First-principles data

compound, symmetry, system, theory, remark, workfunction [eV]
B2 IrSc, -, "(110) slab, 13.5 Å thick", HSE06, -, 4.23
Al₄CuNi₄Pt, Amm2, "(010) slab, 3.8 Å thick", HSE06, -, 4.54
NiCoAs, F4̄3m, "(110) slab, 5.7 Å thick", PBEsol, -, 4.65
AuMoZr₂, P4/mmm, "(110) slab, 4.8 Å thick", r2SCAN+SOC, -, 3.96
Zn₃Cu₂Au₄, C2/m, "(010) slab, 5.7 Å thick", HSE06, -, 4.46
AgNiLaSi₂, P4/nmm, "(100) slab, 8.3 Å thick", LDA, -, 4.13
Co₇Ti₆, R3̄m, "(101̄1) slab, 8.1 Å thick", r2SCAN, doubtful, 4.00
Pt₃Co₈, C2/m, "(100) slab, 11.7 Å thick", PBEsol, -, 4.78
NiPt₂Ta, Pmmn, "(100) slab, 4.4 Å thick", r2SCAN+rVV10, -, 5.19
AuIrTi₄, P4/mmm, "(110) slab, 4.3 Å thick", r2SCAN+SOC, -, 4.15
BaAuGa2, Cmcm, "(001) surface, 3.6 Å film", r2SCAN+SOC, -, 3.63
Sn₂AgPd₂, P3̄m1, "(101̄0) slab, 3.9 Å thick", r2SCAN, -, 4.50